Computed values

orthorhombic Fe3VTi2Ge3 (Pnma) / r²SCAN (remark: the magnetic order is undecided) / largest atomic moment: 2.47 μB / magnetisation: 0.00 T / size of the spin polarisation at Fermi level: 0.00 % / lead of parallel spins over the best other order: -1 meV per magnetic atom